| formula | symmetry | system | method | result |
|---|---|---|---|---|
| NH4At | Imm2, #44 | +1% biaxial strain in the (001) plane | PBEsol | mean electronic relative permittivity 3.277; long-wavelength refractive index (mean over directions) 1.810 |
| Hg2Cd4S3Se3 | P3m1, #156 | - | SevenNet-0 (machine-learned potential) | volume 28.4 Å³ per atom |
| Sc2InAl3N6 | P-3m1, #164 | +0.8% biaxial strain in the (0001) plane | AM05 | calculated smallest direct gap 1.922 eV |
| ScCu4In | F-43m, #216 | - | LAK | density of states within about 0.2 eV of the Fermi level 0.096 states/eV per atom |